Computed values

## an isolated pair of neutral Cr and Kr atoms, lowest electronic state found, relative to the separate atoms
scalar-relativistic PBE0 results
remark: not checked against measurements
interaction energy (0.6 Å apart): 824.5 eV
interaction energy (0.7 Å apart): 500.1 eV
interaction energy (0.8 Å apart): 308.6 eV
interaction energy (0.9 Å apart): 192.8 eV
interaction energy (1 Å apart): 123.9 eV
interaction energy (1.1 Å apart): 81.55 eV

## potassium–rhenium neutral-atom pair in isolation, zero of energy at infinitely separated atoms, lowest electronic state obtained
scalar-relativistic r2SCAN results
remark: not checked against measurements
interaction energy (0.7 Å apart): 616.8 eV
interaction energy (0.8 Å apart): 370.4 eV
interaction energy (0.9 Å apart): 227.2 eV

## aluminum–zinc neutral-atom pair in isolation, zero of energy at infinitely separated atoms, lowest electronic state obtained
scalar-relativistic LDA results
remark: not checked against measurements
interaction energy (0.5 Å apart): 763.8 eV
interaction energy (0.6 Å apart): 445.4 eV
interaction energy (0.7 Å apart): 266.4 eV
interaction energy (0.8 Å apart): 156.2 eV
interaction energy (0.9 Å apart): 93.71 eV
interaction energy (1 Å apart): 58.43 eV

## cesium–hafnium neutral-atom pair in isolation, zero of energy at infinitely separated atoms, lowest electronic state obtained
scalar-relativistic r2SCAN results
remark: not checked against measurements; lacks spin-orbit coupling, which matters here
interaction energy (2 Å apart): 6.806 eV
interaction energy (2.2 Å apart): 2.996 eV
interaction energy (2.4 Å apart): 1.148 eV
interaction energy (2.6 Å apart): 0.225 eV
interaction energy (2.8 Å apart): -0.249 eV
interaction energy (3 Å apart): -0.486 eV

## an isolated pair of neutral Rb and Ba atoms, lowest electronic state found, relative to the separate atoms
scalar-relativistic CCSD(T) results
remark: not checked against measurements; less sure, as one determinant describes the pair poorly
interaction energy (0.5 Å apart): 2922.8 eV

## an isolated pair of neutral H and Rb atoms, lowest electronic state found, relative to the separate atoms
scalar-relativistic LDA results
remark: not checked against measurements
interaction energy (2 Å apart): -1.755 eV

## cobalt–tungsten neutral-atom pair in isolation, zero of energy at infinitely separated atoms, lowest electronic state obtained
scalar-relativistic Hartree-Fock results
remark: not checked against measurements; lacks spin-orbit coupling, which matters here
interaction energy (1.6 Å apart): 12.55 eV
interaction energy (1.8 Å apart): 6.540 eV
interaction energy (2 Å apart): 3.198 eV

## germanium–silver neutral-atom pair in isolation, zero of energy at infinitely separated atoms, lowest electronic state obtained
scalar-relativistic r2SCAN results
remark: not checked against measurements
interaction energy (1.3 Å apart): 39.90 eV
interaction energy (1.4 Å apart): 24.64 eV
interaction energy (1.5 Å apart): 15.02 eV
interaction energy (1.6 Å apart): 8.721 eV
interaction energy (1.8 Å apart): 2.062 eV
interaction energy (2 Å apart): -0.652 eV